First-principles data

## Ga4NAs3 [Amm2]
GFN1-xTB (tight binding) results
lowest optical phonon at the zone centre (negative if imaginary): 45.23 cm⁻¹

## BaCd2O5Sr2 [C2/m]
DFT-LDA results
computed band gap: 1.87 eV

## germanium disulfide [Pna21], on the lattice of SiS2
DFT (r2SCAN) results
computed smallest direct gap: 2.813 eV

## Na2O6SnTe [R3]
DFT (r2SCAN) results
remark: doubtful: two programs disagree under PBEsol
hole mass (harmonic mean over directions): 5.431 m_e

## PRbSSe2 [Immm]
hybrid DFT (HSE06) results
computed smallest direct gap: 2.268 eV

## AsBeNa [P-6m2]
SCAN results
hole mass (harmonic mean over directions): 0.537 m_e
energy relative to the P63/mmc structure: 22.62 meV/atom

## AsHfNi [P63/mmc]
HSE12s results
volume: 15.5 Å³ per atom

## magnetite (Fe3O4) [Fd-3m], +1.5% uniaxial strain along [001]
SevenNet-0 (machine-learned potential) results
energy relative to the unstrained cell: 0.638 meV/atom
uniaxial stress, positive in tension: 1.265 GPa

## ordered Mg0.75Cd0.25Te0.5S0.5 [Cmm2]
DFT-LDA results
mean electron mass: 0.20 electron masses

## B8V3Zr [P6/mmm]
PBEsol+DMFT results
largest lasting moment of a d shell in the paramagnet: 0.141 μB
largest instantaneous moment of a d shell: 1.766 μB
mass enhancement of the quasiparticles: 1.170

## Cu3In [Pm-3m]
r²SCAN+SOC results
volume: 13.8 Å³ per atom

## Al3As5BIn [R3m]
hybrid DFT (HSE06) results
computed smallest direct gap: 0.262 eV

## diphosphorus triselenide [P-3m1]
r²SCAN+D3(BJ) results
remark: without LO-TO splitting
top optical phonon: 370 cm⁻¹

## thortveitite (scandium disilicate) [C2/m], +0.5% uniaxial strain along [001]
DFT (PBEsol) results
computed smallest direct gap: 4.585 eV

## Ga2Se5 [I4/m]
AM05 results
mean electron mass: 0.21 electron masses

## ordered ZnS0.25Se0.75 [P-4m2]
DFT (r2SCAN) results
lowest optical phonon at the zone centre (negative if imaginary): 62.60 cm⁻¹
mean lattice thermal conductivity at 300 K: 15.48 W/(m K)
lattice thermal conductivity across the c axis at 300 K: 16.41 W/(m K)
lattice thermal conductivity along the c axis at 300 K: 13.62 W/(m K)
mean lattice thermal conductivity at 300 K with a single isotope of each element: 16.19 W/(m K)